Calculated properties

P-3m1 HfS₂ doped with 3.1×10^20 cm^-3 Re on Hf sites (2.08% substitution) (layered bulk, neutral dopants in a periodic supercell, undoped r2SCAN+rVV10 lattice parameters, without SOC) was studied in TASK on r2SCAN+rVV10 geometries (remark: not checked against measurements), where its shift of the valence band edge on doping (aligned at the host's cores) equals 0.001 eV, its spectral weight kept by the valence band edge equals 99 %, its share of the valence band edge on Re equals 0.3 %, its spin splitting of the valence band edge (minority minus majority) equals 0.003 eV, its shift of the conduction band edge on doping (aligned at the host's cores) equals -0.044 eV and its spectral weight kept by the conduction band edge equals 52 %.
Within HSE06 ΔSCF, the mean line of the regular O atoms inside the amorphous SiO2 in a stack of β-Ga₂O₃(001) capped with amorphous SiO₂ (remark: one small model of the interface; includes this model's interface dipole) is found to have a core-level O 1s binding-energy shift (relative to the mean line inside the β-Ga2O3) of 0.85 eV.
Within LDA, polar orthorhombic (Pca21) Hf0.5Zr0.5O2 with Tm on 6.25% of the cation sites and compensating vacancies on 1.56% of the O sites (stress-free, one quasi-random Hf15Zr15Tm2O63 cell) (remark: not checked against measurements) is found to have a lattice constant a of 5.204 Å, a lattice constant b of 5.010 Å and a lattice constant c of 5.039 Å.
An O atom (bonded to 3 In at 2.09 to 2.17 Å) in indium zinc oxide (amorphous, 1 In per 1 Zn) (non-defective cell, melt-quench realization 5) was studied in LAK on r2SCAN geometries (remark: such values missed their lab check; a learned potential made the glass), where its quadrupole coupling C_Q of ¹⁷O equals -3.50 MHz.
The reaction Si-O + NH3 → Si-NH2 + H-O of one molecule with one Si-O bond in amorphous HfSiO₄ network (one representative 1.59 Å Si–O bond in a 157° Si–O–Hf linkage, with 4 O ligands on the attacked Si and 1 Si and 1 Hf on the leaving O) was studied in rev-vdW-DF2 on r2SCAN+rVV10 geometries (remark: barely checked against measurements; a learned potential made the glass; probably about 0.2 eV too low, to judge by coupled cluster on molecules; the search is unsure in glasses with a metal; the attacked bond doesn't fully break; a higher saddle may lie on the way), where its transition-state energy (relative to the free gas and the empty glass) equals 1.56 eV.
Si on Hf's site near the interface of amorphous HfO2 on amorphous InGaZnO4 (2.6 Å into the amorphous HfO2 from interface 1) was studied in TASK (remark: one site in one model; shallow levels aren't counted; includes a wider rearrangement of the stack), where its stable charge with the Fermi level at the VBM of amorphous InGaZnO4 equals 2 e and its stable charge with the Fermi level at the CBM of amorphous InGaZnO4 equals 0.00 e.
Within ωB97X-D3(BJ), the gas-phase formation of VO(OOH)Cl₂ and HCl from VOCl₃ and H₂O₂ by protonolysis is found to have an activation entropy at 298 K and 1 bar (from separated reactants, singlet path) of -166.0 J/(mol K) and a zero-point contribution to the activation enthalpy (from separated reactants, singlet path) of -7.9 kJ/mol.
The reaction Cl(g) + H* → HCl(g) (abstraction by a radical) at a surface Si atom on H-covered 4H-SiC(0001) (0.98 nm² cell) was studied in rev-vdW-DF2//r2SCAN+rVV10 (remark: r2SCAN+rVV10 missed its lab check on barriers; no saddle was found), where its overall barrier (largest rise from any state to a later one, desorption included) equals 0.28 eV.